Computed values

* Ba3Ta2O7 (space group I4/mmm), (001) surface: DFT (r2SCAN) WF 2.5 eV
* iron titanium sulfide FeTi3S6 (space group P-31c, no. 163), (2-1-12) surface plane: DFT (r2SCAN) WF 5.1 eV
* CaRhAl intermetallic (space group Pnma, no. 62), (112) surface plane: DFT (r2SCAN) WF 3.4 eV
* Pt2Ge (space group I4/mmm), (114) surface: DFT (r2SCAN) WF 5.1 eV
* niobium antimonide Nb5Sb4 (space group I4/m, no. 87), (110) surface plane: DFT-PBEsol WF 4.2 eV
* WGe2 (space group Pnma), (102) surface: DFT (r2SCAN) WF 4.5 eV
* MgSb (space group P4/nmm), (102) surface: DFT (r2SCAN) WF 4.0 eV
* Sc2TlC (space group P63/mmc), (10-10) surface: r2SCAN+rVV10 WF 3.6 eV
* B8 aluminum phosphide(10-12) surface: DFT (r2SCAN) WF 4.8 eV
* nickel hafnium antimonide Ni2HfSb (space group P6_3/mmc, no. 194), (10-13) surface plane, no spin: DFT (r2SCAN) WF 4.3 eV
* tin telluride Sn2Te3 (space group R-3m, no. 166), (0001) surface plane: DFT (r2SCAN) WF 4.9 eV
* CaRhIn intermetallic (space group Pnma, no. 62), (112) surface plane: DFT (r2SCAN) WF 3.6 eV
* hafnium tungsten silicide HfWSi (space group Pnma, no. 62), (101) surface plane: DFT (r2SCAN) WF 3.8 eV
* A15 SnTa3(111) surface: DFT (r2SCAN) WF 4.1 eV
* Nb3Ga2 intermetallic (space group P4/mbm, no. 127), (100) surface plane: DFT (r2SCAN) WF 4.0 eV
* SrMg2Au intermetallic (space group Cmcm, no. 63), (010) surface plane: DFT (r2SCAN) WF 2.5 eV
* trinickel silicide(211) surface (space group Pm-3m, no. 221), no spin: r2SCAN+rVV10 WF 4.9 eV
* Pd5CuIn2 intermetallic (space group Pbam, no. 55), (201) surface plane: DFT (r2SCAN) WF 4.6 eV
* epsilon-Fe2N-type ditungsten carbide(21-31) surface: DFT (r2SCAN) WF 4.4 eV [experiment: W2C (phase not stated): work function = 4.58 eV (thermionic emission)]
* MnFeGa intermetallic (space group Pnma, no. 62), (001) surface plane: DFT (r2SCAN) WF 4.2 eV
* Tb3P2S (space group Immm), (105) surface: DFT (r2SCAN) WF 3.0 eV
* CeV2O5 (space group Pbam), (111) surface: DFT (r2SCAN) WF 3.0 eV
* strontium bismuth oxide Sr3Bi2O (space group Cmcm, no. 63), (110) surface plane: r2SCAN+rVV10 WF 3.7 eV
* Ta2WOs (space group Fm-3m), (110) surface: DFT (r2SCAN) WF 4.8 eV
* Y5Ga3 (space group P63/mcm), (0001) surface: DFT (r2SCAN) WF 2.9 eV
* IrLaOP(101) surface (space group P4/nmm, no. 129): DFT (r2SCAN) WF 4.1 eV
* scandium monogermanide(010) surface (space group Cmcm, no. 63): DFT (r2SCAN) WF 2.8 eV
* thorium indium carbide Th3In2C (space group P4_132, no. 213), (110) surface plane: DFT (r2SCAN) WF 3.4 eV
* lanthanum zinc silicide La3ZnSi3 (space group Cmcm, no. 63), (001) surface plane: DFT (r2SCAN) WF 3.0 eV
* BaRh2 intermetallic (space group Fd-3m, no. 227), (311) surface plane: DFT (r2SCAN) WF 2.7 eV
* Ti2MoZn intermetallic (space group P4/mmm, no. 123), (103) surface plane: r2SCAN+rVV10 WF 4.3 eV
* titanium niobium boride TiNbB (space group Cmcm, no. 63), (150) surface plane: DFT (r2SCAN) WF 4.5 eV